DFT results

## dissociation of adsorbed CO2 into adsorbed CO and O on O-precovered Rh(111) (6.0 O atoms per nm²), lateral cell area: 1.01 nm²
r2SCAN+rVV10//rev-vdW-DF2 results
remark: the same calculation in rev-vdW-DF2 missed its lab check on clean surfaces' barriers; the barrier may be too high, as the path starts above the reactants' lowest state; the slab's lower magnetic state isn't used
barrier height from the adsorbed reactant to the transition state: 1.32 eV
reverse barrier height, E_b,rev, from products at infinite separation on the surface: 1.55 eV
saddle-point energy with respect to the gaseous reactant: 0.88 eV
change in transition-state energy from the clean surface, with both energies relative to the gas: 0.73 eV

## NH2/NH-terminated amorphous Si3N4 (4.3 NH2/nm², 4.3 NH/nm²), reaction NH2* + MeSH → SMe* + NH3 (MeSH = methanethiol), slab cell with a surface area of 1.16 nm²
HSE06-D3(BJ)//r2SCAN+rVV10 results
remark: not checked against measurements; its edge-sharing tetrahedra may be unusually reactive; one patch of a glass that a learned potential made; the slab has a lower form
energy of the adsorbed products relative to the separated reactants: -0.75 eV
reaction energy from the separated reactants to the separated products: -0.17 eV
desorption energy of the gaseous by-product: 0.58 eV

## 180° domain wall parallel to (31-40) in AlN (wurtzite, P6_3mc), IDB* wall with one kink per 3.5 unit cells, moving by kink propagation, -2% biaxial strain in the basal plane
HSE06 on r2SCAN+rVV10 geometries results
remark: not checked against measurements
domain wall energy: 303.2 mJ/m²
DW migration barrier (whole wall, one step): 179.3 mJ/m²

## CH2CC* → CHCC* + H* on the Si-terminated Mo5Si3(110) surface
harmonic transition-state theory on RPBE//rev-vdW-DF2 results
base-10 logarithm of the forward reaction rate constant in s⁻¹ at 200 °C: 4.6
base-10 logarithm of the forward reaction rate constant in s⁻¹ at 300 °C: 6.2
base-10 logarithm of the forward reaction rate constant in s⁻¹ at 400 °C: 7.3
log10 of the site-normalized backward rate constant in s⁻¹ at unit coverages, 300 °C: 5.6

## InGaZnO4 in a low-density amorphous state at 5.53 g/cm³, Ga atom (bonded to 4 O at 1.84 to 1.89 Å), quenched structure 4, no defects
r²SCAN results
remark: such values missed their lab check; a learned potential made the glass
⁷¹Ga quadrupolar coupling constant C_Q: 14.6 MHz
EFG tensor asymmetry: 0.14

## Mo(110)-(2×1)-O (θ = 1/2, 3-fold hollow sites), Cl atom (bonded to 3 Mo of the surface) of reacted SiHCl3 (split into Cl2HSi (on O) and Cl (on Mo)), θ = 0.89 nm⁻²
r2SCAN+rVV10 results
remark: other products may be lower
smallest r(Cl–Mo) to a substrate atom: 2.49 angstrom
max. Cl-Mo bond length (adsorbate-substrate): 2.65 angstrom
z − z(top heavy atom of the adsorbate-free surface): 0.8 angstrom

## bare, unpassivated (110) NiAl, surface Ni atom (bonded to 6 Al and 4 Ni, and to C of the adsorbate; level with the adsorbate-free surface's top heavy atom; Ni-Al 2.50 to 2.55 Å, Ni-Ni 2.81 to 2.91 Å, Ni-adsorbate C 1.75 Å) beside reacted W(CO)6 (split into C5O5W (on Al and Ni) and CO (on Ni)), θ = 1.08 nm⁻²
r2SCAN on r2SCAN+rVV10 geometries results
remark: other products may be lower
Bader charge on Ni in the ground state: -1.21 e
Bader charge of Ni with the core hole (hole charge included): -0.53 e

## Ru(0001) surface with a monolayer of hydrogen adsorbed at fcc hollow sites, C atom (in C7H20NSi, which has no bond to the surface; bonded to 2 H, C and N; one of 2 alike) of reacted SiMe3(NEt2) (turned into C7H20NSi (with H from the slab, with no bond to the surface)), θ = 0.99 nm⁻²
PBEsol ΔSCF on r2SCAN+rVV10 geometries results
remark: not checked against measurements; other products may be lower; the hole is probably overscreened in this small cell
core-level C 1s binding-energy shift (relative to C bonded to 2 H, N and C in gaseous SiMe3(NEt2), after adding the adsorbate-free surface's work function): 0.70 eV

## gaseous Ti(C14H18Si2)(NEt2)2 (C14H18Si2 has SMILES C[Si]1(C)c2ccc[c-]2[Si](C)(C)c2ccc[c-]21), from the crystal with space group P21/c, 4 formula units per primitive cell, hypothetical packing copied from the Zr analogue
rev-vdW-DF2 results
total dipole moment: 2.41 D
average Ti-N bond distance: 1.932 angstrom
average Ti-C bond distance: 2.764 angstrom

## gas-phase electron-impact dissociative ionization GeH2(SiH3) + e⁻ → GeH2⁺ (weakly bound complex) + SiH3 + 2e⁻
B2GP-PLYP-D3(BJ)//ωB97X-D3(BJ) results
remark: not checked against measurements
thermodynamic threshold (T = 0 K): 10.86 eV

## Ruddlesden-Popper Sr2TiO4, (001) film clamped to the lattice of SrRuO3, space group I4/mmm, the ideal Ruddlesden-Popper cell's axes a ≤ b
GGA-PBEsol results
remark: not checked against measurements
cell parameter a: 3.900 angstrom
b-axis length: 3.900 angstrom
unit cell parameter c: 12.438 angstrom
volume per f.u.: 94.60 Å^3
avg. ∠M–X–M (X = anion linking MX₆ octahedra): 180.0 degrees

## amorphous Ta2O5 surface bearing 4.7 OH groups per nm², butanethiol adsorbed, slab cell with a surface area of 1.27 nm²
ωB97M-V//r2SCAN+rVV10 results
remark: not checked against measurements; one patch of a glass that a learned potential made; the slab has a lower form
energy change on adsorption of the intact molecule (negative if bound): -1.31 eV

## clean (0001) facet of Co, tetrakis(dimethylamido)hafnium adsorbed on a full inhibitor layer of 3-hexyne (bound by hexyne → C6H9* + ½ H2; 3.4 per nm²), less one molecule per cell,, at a gas pressure of 10 Pa, in a 1.47 nm² simulation cell
transition-state theory on optB88-vdW//r2SCAN+rVV10 results
remark: not checked against measurements; with estimated vibrations
common logarithm of the fraction of sites occupied by the intact molecule at equilibrium at 250 °C, disregarding reactions: -6.1

## H2O adsorbed on Si(100)-(2×1), with one Br on each dimer atom, coverage 0.85 per nm², intact
r2SCAN+rVV10 results
remark: not checked against measurements
ΔE_ads (negative means binding): -0.31 eV

## Cd2SrGe2 (I4/mmm), geometry optimized at the r²SCAN level
HSE06 + Boltzmann transport with a constant mean free path results
remark: not checked against measurements
three-axis-averaged transverse orbital Δρ/ρ(0) at Bℓ = 100 T nm (ℓ the mean free path): 2.9 %
three-axis-averaged transverse orbital Δρ/ρ(0) at Bℓ = 1000 T nm (ℓ the mean free path): 67 %
orbital contribution to the longitudinal magnetoresistance at Bλ = 100 T nm, averaged over x, y and z: 1.4 %
orbital contribution to the longitudinal magnetoresistance at Bλ = 1000 T nm, averaged over x, y and z: 15 %

## ordered Hf0.5Zr0.5O2 (Pc), Ti_Hf defect, polar orthorhombic phase, Hf and Zr in alternate (001) planes, charge -2, spin 1, about C1 symmetry, nucleus: O with 2 Zr at 2.11 to 2.18 Å, 1 Hf at 2.18 Å and 1 Ti at 2.19 Å, 2.19 Å from the atom with the most spin
HSE results
smallest-magnitude principal value of the ¹⁷O hyperfine tensor: 1.36 MHz
¹⁷O A-tensor eigenvalue of intermediate magnitude: 2.00 MHz
largest-magnitude principal value of the ¹⁷O hyperfine tensor: 3.21 MHz
core-polarization contribution to the ¹⁷O isotropic hyperfine coupling constant: 0.21 MHz